Calculated properties

Compound; Case; Method; Remark; Lowest harmonic normal-mode frequency within the band [cm^-1]; Harmonic wavenumber of the highest mode in the band [cm^-1]
α-cristobalite SiO₂(101) with a single-silanol density of 4.9 nm⁻²; band of the rock of SiH3 bonded to O (2 modes per cell) at the reacting site before the step O-SiH3* + H2O → O-SiH2(OH)* + H2 (earlier: SiH3(NiPr2) binds at O-H and loses NiPr2 as HNiPr2), 1.6 nm² cell; r2SCAN+rVV10; such values missed their lab check in r2SCAN+rVV10; 732; 749